First-principles data

| Formula | Symmetry | System | Method | Remark | Result |
|---|---|---|---|---|---|
| SrRhCoSi2 | I-4m2 | (100) surface, 8.0 Å film | r2SCAN | - | surface energy σ 1.5 J m-2 |
| (100)-oriented LaAuInGa2 surface | Imm2 | 6.5 Å slab | LDA | - | workfunction 4.1 eV |
| BaMgAu2Ga | I-4m2 | In substitutional on Au, 1 out of 10 | AM05 | doubtful: it includes the strain energy of another functional's geometry | substitutional energy 0.6 eV |
| V8Au | I4/mmm | (101) surface, 8.7 Å film | r2SCAN | - | electronic density of states near the Fermi level (within about 0.2 eV) 1.323 states/eV per atom |
| Mg3Y3IrAgCu | P3 | neutral Ag-on-Mg antisite defect, supercell of 27 atoms | r2SCAN+SOC | - | electronic density of states near the Fermi level (within about 0.4 eV) 0.691 states/eV per atom |
| rock-salt InSe | Fm-3m | Na substituting for In, 1 in 16 | r2SCAN | - | substitutional energy -1.7 eV |
| In3BAs2Sb2 | Cm | (010) surface, 4.2 Å film | MACE-MPA-0+D3(BJ) (machine-learned potential) | - | surface energy σ 0.5 J m-2 |
| Mg3PdAu | Cmcm | (001) surface, 9.4 Å film | HSE06 | - | theoretical Eg 0.0 eV |
| RbH3O2 | Cmc21 | Na substitutional on Rb, 1 out of 6 | DD-r2SCANH | - | theoretical largest energy gap near the Fermi level 8.338 eV; theoretical electronic gap between occupied and empty levels 8.338 eV |
| AlIn2N2Sb | Cm | - | PBEsol | - | average volume per atom 18 Å3/atom |
| (10-10)-oriented Sc3Zn4Si2 surface | P-62m | 22.2 Å slab | PET-OMat-S (machine-learned potential) | - | surface energy σ 1.5 J m-2 |
| Cd4HgS4Se | Imm2 | (100) surface, 8.3 Å film | HSE06 | - | surface energy σ 0.3 J m-2 |
| (110)-oriented Ag2Cu7 surface | Immm | 6.3 Å slab | LDA | doubtful: it includes the strain energy of another functional's geometry | surface energy σ 1.6 J m-2 |
| (110)-oriented BaSr3Zn2 surface | C2/m | 12.8 Å slab | HSEsol | - | theoretical Eg 0.0 eV |
| SnGeSi10 | P3m1 | In substitutional on Sn, 1 out of 4 | r2SCAN | - | theoretical electronic gap between occupied and empty levels 0.000 eV |
| (110)-oriented RuFeP4 surface | P2/m | 9.7 Å slab | PBEsol | - | workfunction 5.0 eV |